crystal	method	remark	computed optical band gap E_g from the Tauc plot [eV]	refractive index (633 nm)
amorphous Al63Si24Y13 oxynitride with 41% N	r2SCAN with HSE06's shift	a learned potential made the glass	4.63	1.891